Relaxed structures from a DFT study of these cases:
- B on Si's site with added H near the interface of SiO2 on Si(001) (model 3)
- B on Si's site near the interface of SiO2 on Si(001) (model 3)

They can include metastable forms and reference structures, such as a clean host or a free molecule. Learned potentials proposed many of the starting structures, and made any amorphous part.

A periodic cell (BH7O69Si132, charge +1, net moment 1 μB), relaxed in r2SCAN:
209
Lattice="10.8886 0 0 0 10.8886 0 0.5359 0.1607 30.0152" pbc="T T T"
O 2.812 8.196 0.157
O 8.32 2.704 0.253
Si 4.394 4.092 0.607
Si 1.66 7.1 0.597
Si 3.938 9.315 0.615
Si 1.284 1.276 0.683
Si 9.141 9.092 0.731
Si 7.251 1.557 0.764
Si 9.434 3.775 0.834
Si 7.446 7.376 0.761
Si 2.822 5.406 1.847
Si 5.577 8.209 1.947
Si 2.829 0.04 1.962
Si 8.313 5.521 1.973
Si 0.087 8.206 1.973
Si 5.665 2.764 2.052
Si 8.304 10.84 2.098
Si 0.052 2.609 2.168
Si 4.218 1.389 3.326
Si 1.482 4.09 3.315
Si 4.213 6.767 3.257
Si 1.45 9.577 3.336
Si 6.966 4.168 3.391
Si 9.704 6.796 3.378
Si 6.836 9.572 3.408
Si 9.626 1.274 3.511
Si 2.844 8.162 4.643
Si 2.848 2.747 4.701
Si 0.155 5.438 4.741
Si 5.549 5.48 4.732
Si 8.271 8.175 4.705
Si 5.524 0.05 4.771
Si 8.282 2.748 4.763
Si 0.138 10.853 4.824
Si 1.49 1.389 6.095
Si 6.902 1.406 6.113
Si 4.196 4.11 6.08
Si 9.667 4.089 6.102
Si 1.505 6.828 6.067
Si 6.914 6.838 6.092
Si 4.162 9.532 6.066
Si 9.618 9.51 6.117
Si 8.285 5.457 7.445
Si 11.013 2.731 7.481
Si 5.55 2.766 7.47
Si 2.847 5.475 7.462
Si 5.54 8.204 7.456
Si 11.008 8.159 7.453
Si 2.827 10.899 7.457
Si 8.271 10.916 7.467
Si 4.182 1.397 8.796
Si 9.631 1.381 8.843
Si 1.486 4.104 8.817
Si 6.924 4.117 8.825
Si 4.194 6.843 8.837
Si 9.648 6.806 8.807
Si 1.453 9.546 8.813
Si 6.888 9.575 8.821
Si 8.263 8.177 10.136
Si 5.527 0.073 10.183
Si 2.854 2.753 10.19
Si 8.269 2.756 10.217
Si 11.005 5.445 10.181
Si 5.574 5.482 10.196
Si 2.812 8.208 10.203
Si 10.993 10.896 10.2
Si 1.49 1.384 11.529
Si 1.464 6.8 11.546
Si 9.592 9.519 11.511
Si 4.163 9.617 11.54
Si 6.851 1.437 11.576
Si 4.222 4.12 11.556
Si 9.648 4.118 11.57
Si 6.936 6.846 11.551
Si 5.554 8.254 12.842
Si 8.189 10.871 12.838
Si 11.035 2.736 12.888
Si 2.885 5.485 12.919
Si 10.903 8.103 12.868
Si 2.822 0.072 12.966
Si 5.549 2.832 13.027
Si 8.293 5.488 12.951
Si 9.566 1.349 14.094
Si 1.389 9.467 14.122
Si 1.529 4.098 14.246
Si 4.257 6.925 14.235
Si 6.853 9.562 14.286
Si 4.176 1.458 14.388
Si 6.929 4.248 14.404
Si 9.585 6.835 14.393
Si 10.838 10.755 15.403
Si 2.773 8.218 15.518
Si 8.347 2.724 15.552
Si 11.057 5.42 15.619
Si 5.537 10.945 15.693
Si 3.045 3.038 15.762
Si 5.781 5.911 15.757
Si 8.118 8.18 15.752
O 1.045 0.872 16.099
Si 10.104 3.647 16.809
Si 7.236 1.188 16.933
Si 4.21 4.709 16.891
Si 1.76 6.603 16.891
B 6.682 7.363 16.937
Si 3.984 9.634 16.898
Si 9.338 9.762 16.937
Si 0.829 2.003 17.239
O 2.337 2.622 17.234
O 2.972 5.648 17.443
O 8.333 10.965 17.444
H 3.112 10.521 17.719
O 6.722 2.033 18.234
O 4.97 4.036 18.166
H 9.72 4.002 18.189
O 1.052 7.275 18.194
Si 5.479 8.443 18.2
H 7.242 6.84 18.261
O 9.949 9.037 18.284
O 0.335 1.195 18.548
Si 6.269 3.435 18.892
O 7.518 4.5 18.872
O 9.553 6.458 18.914
Si 10.606 7.719 18.966
O 6.096 9.721 19.088
Si 8.066 5.957 19.293
O 4.951 7.395 19.379
Si 10.939 1.193 20.135
O 5.844 3.164 20.408
O 9.347 1.126 20.477
O 11.029 8.097 20.477
O 4.765 0.753 20.594
Si 5.712 10.329 20.555
O 0.68 2.556 20.692
O 0.724 10.732 20.746
O 7.891 6.194 20.871
O 3.276 2.834 21.046
Si 4.638 7.588 20.968
Si 4.764 2.259 21.205
O 3.114 7.16 21.308
O 4.927 9.141 21.344
O 7.072 10.787 21.273
O 1.654 4.895 21.366
Si 10.956 9.413 21.424
Si 8.6 0.213 21.602
Si 1.812 3.279 21.578
O 9.383 9.69 21.699
O 5.584 6.645 21.873
Si 2.41 6.031 22.232
Si 7.023 6.043 22.25
O 5.281 2.37 22.742
O 6.95 4.495 22.715
O 0.815 9.146 22.821
O 8.689 0.976 23.015
O 1.526 2.801 23.09
O 3.549 5.234 23.068
O 1.441 6.683 23.342
O 7.656 6.926 23.446
Si 6.181 3.389 23.631
H 1.928 3.26 23.835
Si 0.698 7.984 23.937
O 10.055 7.597 24.195
Si 8.109 1.168 24.501
O 7.199 2.504 24.517
Si 3.916 5.083 24.624
O 5.255 4.197 24.683
Si 8.615 7.159 24.729
O 7.247 10.739 24.924
O 2.673 4.264 25.283
O 4.124 6.527 25.304
O 1.341 8.487 25.318
O 9.366 1.401 25.493
O 8.727 5.75 25.536
O 8.054 8.332 25.708
O 5.513 8.772 25.718
H 2.796 10.515 25.784
Si 6.951 9.504 25.934
O 0.775 2.676 26.166
Si 4.596 7.617 26.405
Si 2.152 9.357 26.414
Si 10.178 2.195 26.633
Si 2.05 3.562 26.599
O 9.365 3.554 27.011
Si 8.995 5.137 27.007
O 3.294 8.357 27.03
O 3.176 2.612 27.258
O 5.362 4.122 27.42
O 6.966 10.145 27.434
O 5.442 6.801 27.535
O 1.68 4.735 27.641
O 1.133 9.899 27.56
O 5.401 1.416 27.73
O 10.226 5.987 27.67
O 10.379 1.138 27.857
O 7.655 5.339 27.884
Si 4.605 2.799 27.981
Si 6.064 5.42 28.109
Si 6.175 0.201 28.48
Si 0.605 5.506 28.558
Si 11.049 10.72 28.555
O 9.93 9.709 29.172
O 1.385 6.724 29.286
H 7.687 7.305 29.344
O 5.111 10.172 29.294
O 7.225 0.903 29.487
O 4.409 3.097 29.571
O 10.914 4.456 29.635
H 2.331 2.374 29.695
O 5.773 5.34 29.714
O 0.966 0.302 29.879

A periodic cell (BH7O69Si132, charge +2), relaxed in r2SCAN:
209
Lattice="10.8886 0 0 0 10.8886 0 0.5359 0.1607 30.0152" pbc="T T T"
O 2.814 8.196 0.158
O 8.327 2.701 0.255
Si 4.397 4.09 0.588
Si 1.661 7.099 0.581
Si 3.942 9.315 0.603
Si 1.284 1.27 0.666
Si 7.254 1.554 0.749
Si 7.446 7.369 0.746
Si 9.14 9.089 0.713
Si 9.441 3.774 0.823
Si 2.826 5.404 1.843
Si 5.581 8.205 1.942
Si 2.83 0.039 1.956
Si 5.666 2.762 2.045
Si 8.314 5.519 1.969
Si 0.086 8.207 1.968
Si 8.308 10.835 2.094
Si 0.063 2.607 2.161
Si 4.215 6.766 3.247
Si 4.221 1.386 3.317
Si 1.487 4.09 3.307
Si 1.453 9.575 3.324
Si 6.966 4.165 3.38
Si 9.706 6.794 3.37
Si 6.84 9.568 3.401
Si 9.63 1.275 3.497
Si 2.847 8.16 4.643
Si 2.852 2.743 4.7
Si 0.159 5.436 4.739
Si 5.552 5.48 4.731
Si 8.275 8.172 4.706
Si 5.527 0.047 4.769
Si 8.284 2.746 4.762
Si 0.141 10.85 4.82
Si 1.491 1.386 6.089
Si 6.905 1.403 6.107
Si 4.199 4.109 6.073
Si 9.67 4.088 6.095
Si 1.507 6.825 6.062
Si 6.916 6.836 6.088
Si 4.165 9.531 6.061
Si 9.622 9.51 6.112
Si 8.288 5.454 7.449
Si 11.014 2.728 7.483
Si 5.554 2.764 7.473
Si 2.85 5.472 7.465
Si 5.542 8.202 7.46
Si 11.013 8.156 7.457
Si 2.829 10.897 7.461
Si 8.273 10.914 7.471
Si 4.183 1.397 8.793
Si 9.632 1.381 8.841
Si 1.488 4.102 8.815
Si 6.925 4.116 8.824
Si 4.195 6.842 8.836
Si 9.649 6.806 8.806
Si 1.455 9.544 8.813
Si 6.889 9.574 8.82
Si 8.264 8.174 10.145
Si 5.529 0.071 10.191
Si 2.856 2.752 10.197
Si 8.27 2.754 10.226
Si 11.008 5.443 10.189
Si 5.576 5.481 10.204
Si 2.814 8.205 10.212
Si 10.994 10.895 10.207
Si 1.488 1.385 11.529
Si 9.591 9.52 11.514
Si 4.163 9.617 11.543
Si 6.848 1.44 11.58
Si 4.222 4.121 11.56
Si 9.645 4.121 11.573
Si 1.464 6.8 11.551
Si 6.935 6.846 11.555
Si 8.186 10.87 12.848
Si 11.035 2.735 12.899
Si 2.886 5.485 12.932
Si 10.902 8.102 12.879
Si 5.553 8.254 12.856
Si 2.822 0.072 12.974
Si 5.548 2.833 13.041
Si 8.292 5.489 12.966
Si 9.559 1.355 14.097
Si 1.389 9.47 14.126
Si 4.257 6.925 14.247
Si 1.525 4.1 14.253
Si 6.853 9.561 14.298
Si 4.171 1.458 14.394
Si 6.926 4.251 14.416
Si 9.584 6.838 14.404
Si 10.835 10.758 15.41
Si 2.771 8.221 15.531
Si 8.347 2.725 15.567
Si 11.056 5.42 15.633
Si 5.533 10.945 15.704
Si 3.043 3.04 15.775
Si 5.781 5.916 15.777
Si 8.117 8.181 15.769
O 1.038 0.89 16.085
Si 10.102 3.65 16.825
Si 7.23 1.189 16.945
Si 4.207 4.712 16.907
Si 1.755 6.607 16.906
Si 3.981 9.636 16.91
B 6.695 7.353 16.968
Si 9.338 9.767 16.952
Si 0.826 2.001 17.249
O 2.334 2.621 17.241
O 8.329 10.967 17.448
O 2.968 5.651 17.451
H 3.105 10.526 17.723
O 6.715 2.034 18.24
O 4.962 4.033 18.176
H 9.719 4.008 18.204
H 7.242 6.826 18.221
O 1.046 7.279 18.203
Si 5.48 8.446 18.214
O 9.951 9.045 18.294
O 11.218 1.174 18.541
Si 6.263 3.434 18.903
O 7.511 4.502 18.863
O 9.543 6.468 18.906
Si 10.602 7.725 18.979
O 6.089 9.73 19.091
Si 8.067 5.95 19.293
O 4.954 7.395 19.386
Si 10.94 1.187 20.134
O 5.845 3.168 20.418
O 9.349 1.123 20.476
O 11.02 8.096 20.489
O 4.766 0.759 20.602
Si 5.711 10.333 20.564
O 0.687 2.556 20.667
O 0.727 10.729 20.747
O 7.875 6.203 20.861
Si 4.633 7.591 20.977
O 3.277 2.839 21.052
Si 4.762 2.263 21.217
O 3.108 7.162 21.305
O 4.925 9.144 21.347
O 7.076 10.784 21.274
O 1.649 4.897 21.356
Si 10.959 9.416 21.436
Si 8.602 0.217 21.607
Si 1.806 3.281 21.57
O 9.388 9.697 21.715
O 5.577 6.647 21.881
Si 2.405 6.03 22.227
Si 7.018 6.046 22.252
O 6.954 4.497 22.713
O 5.282 2.373 22.751
O 0.826 9.146 22.827
O 8.685 0.992 23.013
O 1.504 2.801 23.078
O 3.547 5.231 23.059
O 1.441 6.679 23.342
O 7.659 6.93 23.439
Si 6.185 3.396 23.636
H 1.911 3.251 23.825
Si 0.703 7.981 23.939
O 10.057 7.599 24.191
Si 8.106 1.174 24.5
O 7.199 2.512 24.527
Si 3.914 5.086 24.615
O 5.26 4.211 24.683
Si 8.618 7.16 24.722
O 7.246 10.742 24.918
O 2.675 4.261 25.275
O 4.114 6.531 25.299
O 1.341 8.478 25.325
O 9.363 1.397 25.497
O 8.727 5.75 25.53
O 8.056 8.332 25.704
O 5.514 8.772 25.708
H 2.792 10.516 25.775
Si 6.953 9.503 25.921
O 0.775 2.673 26.159
Si 4.595 7.619 26.396
Si 2.156 9.357 26.409
Si 10.179 2.196 26.628
Si 2.051 3.559 26.586
O 9.37 3.555 27.013
Si 8.995 5.137 26.998
O 3.301 8.364 27.032
O 3.175 2.609 27.253
O 5.363 4.12 27.416
O 6.968 10.14 27.426
O 5.441 6.802 27.528
O 1.681 4.731 27.634
O 1.141 9.899 27.563
O 5.404 1.416 27.726
O 10.223 5.989 27.667
O 10.383 1.144 27.859
O 7.657 5.339 27.881
Si 4.604 2.797 27.969
Si 6.066 5.421 28.095
Si 6.179 0.199 28.465
Si 0.607 5.506 28.543
Si 11.05 10.721 28.545
O 9.927 9.707 29.161
O 1.388 6.724 29.276
H 7.685 7.297 29.332
O 5.117 10.173 29.291
O 7.229 0.898 29.479
O 4.407 3.093 29.564
O 10.922 4.463 29.634
H 2.329 2.362 29.672
O 5.775 5.341 29.706
O 0.955 0.293 29.886

A periodic cell (BH7O69Si132, charge -1, net moment 1 μB), relaxed in r2SCAN:
209
Lattice="10.8886 0 0 0 10.8886 0 0.5359 0.1607 30.0152" pbc="T T T"
O 2.816 8.204 0.143
O 8.308 2.717 0.243
Si 4.389 4.077 0.615
Si 1.672 7.107 0.609
Si 3.938 9.324 0.619
Si 1.282 1.274 0.678
Si 9.15 9.083 0.741
Si 7.25 1.562 0.77
Si 7.445 7.385 0.767
Si 9.416 3.778 0.861
Si 2.821 5.405 1.833
Si 5.572 8.221 1.94
Si 2.827 0.047 1.954
Si 5.658 2.757 2.048
Si 8.302 5.527 1.975
Si 0.093 8.203 1.972
Si 8.306 10.845 2.08
Si 0.038 2.602 2.161
Si 4.208 1.395 3.329
Si 1.472 4.094 3.303
Si 4.207 6.775 3.251
Si 1.444 9.588 3.336
Si 6.95 4.176 3.389
Si 9.697 6.802 3.378
Si 6.832 9.586 3.398
Si 9.617 1.274 3.514
Si 2.837 8.172 4.622
Si 2.839 2.761 4.684
Si 8.273 2.758 4.743
Si 0.148 5.445 4.725
Si 5.536 5.491 4.717
Si 8.264 8.192 4.684
Si 5.52 0.059 4.758
Si 0.131 10.864 4.812
Si 1.479 1.407 6.082
Si 6.892 1.425 6.101
Si 4.181 4.127 6.069
Si 9.655 4.102 6.087
Si 1.495 6.843 6.052
Si 6.903 6.856 6.07
Si 4.153 9.543 6.051
Si 9.607 9.525 6.105
Si 8.262 0.048 7.444
Si 5.539 2.787 7.444
Si 2.835 5.495 7.44
Si 8.271 5.48 7.411
Si 5.534 8.22 7.43
Si 10.994 8.176 7.426
Si 2.817 10.919 7.425
Si 11.002 2.75 7.455
Si 4.168 1.417 8.767
Si 9.619 1.407 8.822
Si 1.47 4.127 8.796
Si 6.911 4.148 8.798
Si 9.629 6.827 8.78
Si 4.185 6.866 8.816
Si 1.44 9.569 8.783
Si 6.877 9.598 8.798
Si 5.511 0.099 10.142
Si 10.982 5.472 10.142
Si 8.252 8.203 10.105
Si 2.839 2.775 10.152
Si 8.257 2.793 10.176
Si 5.562 5.509 10.166
Si 2.801 8.239 10.162
Si 10.987 10.924 10.165
Si 1.48 1.411 11.505
Si 6.834 1.476 11.523
Si 4.202 4.142 11.521
Si 9.634 4.149 11.544
Si 1.441 6.835 11.495
Si 6.918 6.882 11.525
Si 9.586 9.551 11.476
Si 4.146 9.651 11.507
Si 10.906 8.143 12.828
Si 5.532 8.299 12.805
Si 8.175 10.924 12.766
Si 2.812 0.103 12.942
Si 11.024 2.767 12.852
Si 2.851 5.516 12.851
Si 8.279 5.526 12.914
Si 5.529 2.851 12.982
Si 9.552 1.376 14.05
Si 1.381 9.503 14.112
Si 1.519 4.134 14.212
Si 4.214 6.942 14.159
Si 6.857 9.632 14.215
Si 6.893 4.279 14.347
Si 9.574 6.895 14.344
Si 4.163 1.489 14.376
Si 10.808 10.785 15.377
Si 8.33 2.768 15.486
Si 2.78 8.247 15.489
Si 11.037 5.463 15.567
Si 5.745 5.961 15.645
Si 5.546 0.094 15.667
Si 3.035 3.084 15.743
Si 8.074 8.234 15.652
O 0.996 0.919 16.085
Si 10.06 3.706 16.769
Si 7.241 1.259 16.906
Si 4.223 4.762 16.852
Si 1.743 6.632 16.851
B 6.806 7.233 16.854
Si 4.09 9.572 16.884
Si 9.294 9.781 16.89
Si 0.791 2.058 17.216
O 2.301 2.669 17.206
O 8.332 0.134 17.414
O 2.958 5.677 17.405
H 7.531 6.453 17.43
H 3.225 10.433 17.745
O 4.994 4.119 18.144
H 9.604 4.095 18.119
O 0.996 7.272 18.149
Si 5.625 8.318 18.125
O 6.778 2.154 18.199
O 9.914 9.056 18.241
O 0.34 1.247 18.547
Si 6.284 3.529 18.907
Si 10.569 7.745 18.945
O 7.485 4.618 19.047
O 9.518 6.507 19.04
O 6.184 9.634 19.044
O 4.938 7.351 19.306
Si 8.032 6.076 19.596
Si 10.944 1.234 20.126
O 5.79 3.134 20.387
O 11.084 8.174 20.426
O 4.791 0.665 20.525
O 9.356 1.154 20.476
Si 5.775 10.257 20.486
O 0.665 2.597 20.704
O 0.742 10.793 20.773
Si 4.749 7.515 20.903
O 3.263 2.706 21.076
Si 4.77 2.16 21.166
O 8.227 5.909 21.228
O 7.098 10.791 21.23
O 3.226 7.13 21.322
O 5.054 9.058 21.32
O 1.752 4.876 21.355
Si 10.981 9.448 21.405
Si 8.612 0.227 21.584
Si 1.831 3.26 21.585
O 5.732 6.535 21.738
O 9.409 9.714 21.695
Si 2.484 6.022 22.221
Si 7.086 5.928 22.37
O 5.297 2.224 22.71
O 0.811 9.139 22.817
O 6.86 4.417 22.902
O 8.671 0.985 23.009
O 1.516 2.823 23.108
O 3.605 5.232 23.093
O 1.47 6.676 23.298
O 7.538 6.875 23.613
Si 6.095 3.238 23.692
H 1.844 3.336 23.852
Si 0.683 7.948 23.899
O 10.034 7.542 24.14
Si 8.117 1.11 24.509
O 7.117 2.372 24.597
O 5.083 3.939 24.745
Si 3.897 5.016 24.652
Si 8.628 7.109 24.778
O 7.338 10.629 24.922
O 2.56 4.345 25.295
O 4.24 6.434 25.335
O 1.302 8.425 25.307
O 9.383 1.395 25.481
O 8.797 5.691 25.558
O 5.569 8.719 25.74
H 2.784 10.442 25.73
O 8.124 8.27 25.811
Si 7.009 9.444 25.974
O 0.78 2.657 26.197
Si 4.642 7.567 26.417
Si 2.146 9.293 26.382
Si 10.184 2.162 26.646
Si 2.045 3.564 26.614
Si 9.033 5.103 27.04
O 3.303 8.294 26.976
O 9.372 3.512 27.056
O 3.229 2.633 27.188
O 5.426 4.122 27.427
O 6.984 10.138 27.447
O 1.153 9.854 27.542
O 5.47 6.797 27.588
O 5.416 1.411 27.716
O 1.707 4.687 27.716
O 10.27 5.958 27.675
O 10.384 1.08 27.841
O 7.696 5.346 27.908
Si 4.636 2.805 27.96
Si 6.107 5.413 28.145
Si 6.182 0.201 28.484
Si 11.073 10.675 28.549
Si 0.629 5.495 28.599
O 9.956 9.672 29.169
O 1.401 6.732 29.287
H 7.691 7.326 29.347
O 5.108 10.176 29.285
O 7.228 0.911 29.482
O 4.403 3.107 29.542
H 2.319 2.376 29.685
O 10.914 4.468 29.673
O 5.808 5.316 29.74
O 1.001 0.283 29.851

A periodic cell (BH7O69Si132, charge -1, net moment 1 μB), relaxed in r2SCAN:
209
Lattice="10.8886 0 0 0 10.8886 0 0.5359 0.1607 30.0152" pbc="T T T"
O 2.813 8.215 0.161
O 8.309 2.727 0.252
Si 1.674 7.117 0.64
Si 3.933 9.333 0.647
Si 1.295 1.273 0.711
Si 4.388 4.08 0.654
Si 7.252 1.577 0.799
Si 7.448 7.391 0.784
Si 9.149 9.089 0.76
Si 9.424 3.778 0.878
Si 2.815 5.41 1.853
Si 5.571 8.226 1.95
Si 2.834 0.052 1.986
Si 8.309 5.533 1.983
Si 0.087 8.212 1.992
Si 5.663 2.766 2.079
Si 8.303 10.849 2.094
Si 10.923 2.595 2.178
Si 1.465 4.093 3.313
Si 4.202 6.782 3.259
Si 4.21 1.403 3.354
Si 6.954 4.192 3.406
Si 9.692 6.809 3.394
Si 1.439 9.594 3.355
Si 6.827 9.592 3.408
Si 9.608 1.275 3.53
Si 2.832 8.172 4.621
Si 2.829 2.766 4.689
Si 8.267 2.764 4.742
Si 0.14 5.442 4.726
Si 5.527 5.502 4.718
Si 8.254 8.197 4.683
Si 5.516 0.059 4.765
Si 0.121 10.867 4.819
Si 1.488 6.843 6.045
Si 4.146 9.538 6.047
Si 1.467 1.412 6.084
Si 6.887 1.432 6.098
Si 4.17 4.136 6.064
Si 9.645 4.101 6.086
Si 6.888 6.868 6.072
Si 9.593 9.528 6.104
Si 8.251 0.053 7.429
Si 5.526 2.793 7.42
Si 10.986 2.752 7.448
Si 2.821 5.497 7.425
Si 8.253 5.48 7.385
Si 5.516 8.223 7.431
Si 10.982 8.174 7.402
Si 2.807 10.911 7.399
Si 4.155 1.414 8.726
Si 9.605 6.83 8.744
Si 9.601 1.408 8.814
Si 1.454 4.132 8.78
Si 6.894 4.151 8.772
Si 4.157 6.865 8.81
Si 1.43 9.566 8.754
Si 6.866 9.608 8.787
Si 5.491 0.113 10.108
Si 2.824 2.756 10.098
Si 8.229 2.799 10.147
Si 5.541 5.501 10.136
Si 10.945 5.475 10.098
Si 2.766 8.236 10.143
Si 8.247 8.208 10.068
Si 10.981 10.916 10.127
Si 9.595 9.541 11.443
Si 1.466 1.41 11.461
Si 6.81 1.485 11.501
Si 4.185 4.103 11.468
Si 9.607 4.155 11.505
Si 1.375 6.837 11.466
Si 6.898 6.893 11.472
Si 4.12 9.665 11.459
Si 2.778 5.453 12.734
Si 5.521 8.323 12.736
Si 8.193 10.932 12.693
Si 11.001 2.767 12.788
Si 2.788 0.1 12.896
Si 8.25 5.544 12.855
Si 10.868 8.145 12.851
Si 5.486 2.834 12.972
Si 9.549 1.383 13.998
Si 4.095 6.943 13.955
Si 1.376 9.523 14.105
Si 6.871 9.668 14.134
Si 1.469 4.121 14.163
Si 6.889 4.29 14.288
Si 4.121 1.446 14.369
Si 9.489 6.881 14.354
Si 10.759 10.776 15.343
Si 8.33 2.788 15.42
Si 2.797 8.21 15.416
Si 10.994 5.457 15.525
Si 5.56 5.957 15.456
Si 5.58 0.085 15.634
Si 2.963 3.046 15.69
Si 7.947 8.243 15.671
O 0.912 0.862 16.16
Si 4.627 9.052 16.618
B 6.218 7.663 16.685
Si 10.026 3.714 16.751
Si 4.121 4.749 16.769
Si 1.705 6.64 16.773
Si 7.242 1.319 16.859
Si 9.226 9.801 16.87
Si 0.735 2.057 17.233
O 2.251 2.656 17.172
H 6.123 6.561 17.24
O 8.309 0.185 17.403
O 2.89 5.669 17.368
O 4.943 4.157 18.047
O 0.954 7.321 18.05
H 4.118 9.372 17.981
O 6.819 2.286 18.124
H 9.525 4.116 18.084
O 9.895 9.132 18.228
O 11.183 1.316 18.602
Si 6.364 7.896 18.738
Si 6.266 3.651 18.808
O 7.354 4.872 18.881
O 9.444 6.604 18.936
Si 10.554 7.795 18.878
O 6.427 9.483 19.259
Si 7.942 6.29 19.495
O 5.011 7.292 19.491
Si 10.927 1.216 20.18
O 5.813 3.255 20.302
O 4.965 0.723 20.418
O 11.095 8.144 20.366
O 9.339 1.108 20.545
Si 5.838 10.251 20.587
O 0.672 2.538 20.821
O 0.739 10.749 20.752
O 3.306 2.676 20.974
Si 4.846 2.217 21.077
O 8.063 6.12 21.116
Si 4.673 7.562 21.059
O 1.767 4.817 21.406
O 3.151 7.135 21.386
O 4.923 9.145 21.357
Si 11.002 9.393 21.38
O 7.099 10.741 21.459
Si 1.905 3.198 21.61
Si 8.651 0.162 21.678
O 9.426 9.632 21.683
O 5.66 6.682 21.984
Si 2.456 5.981 22.283
Si 7.075 6.031 22.396
O 5.363 2.301 22.619
O 6.924 4.483 22.84
O 0.857 9.074 22.771
O 8.825 0.885 23.103
O 1.741 2.72 23.14
O 3.613 5.222 23.122
O 1.435 6.617 23.358
Si 6.167 3.287 23.63
O 7.636 6.917 23.624
H 2.018 3.265 23.882
Si 0.724 7.953 23.926
O 10.077 7.608 24.231
Si 8.158 1.103 24.55
O 7.195 2.396 24.494
O 5.174 3.971 24.709
Si 3.949 5.011 24.678
Si 8.669 7.146 24.84
O 7.316 10.662 24.965
O 2.634 4.303 25.319
O 1.403 8.486 25.277
O 4.264 6.435 25.355
O 9.372 1.399 25.569
O 8.817 5.719 25.6
O 5.577 8.723 25.757
H 2.859 10.485 25.817
O 8.132 8.303 25.853
Si 7.004 9.465 26.015
O 0.786 2.675 26.2
Si 4.656 7.571 26.446
Si 2.192 9.325 26.418
Si 2.054 3.568 26.642
Si 10.205 2.181 26.703
O 3.32 8.294 27.008
O 9.396 3.536 27.094
Si 9.039 5.12 27.086
O 3.208 2.624 27.249
O 5.388 4.137 27.442
O 1.152 9.857 27.545
O 6.974 10.149 27.485
O 5.483 6.805 27.612
O 5.418 1.426 27.729
O 1.694 4.724 27.697
O 10.257 5.988 27.73
O 10.434 1.111 27.897
O 7.682 5.33 27.924
Si 4.627 2.809 28
Si 6.096 5.412 28.175
Si 6.171 0.218 28.52
Si 0.632 5.507 28.628
Si 11.098 10.679 28.583
O 9.968 9.685 29.186
O 1.412 6.738 29.311
O 5.089 10.198 29.309
H 7.689 7.329 29.364
O 7.218 0.933 29.508
O 4.412 3.104 29.579
H 2.319 2.381 29.715
O 10.933 4.456 29.686
O 5.803 5.315 29.765
O 1.05 0.259 29.875
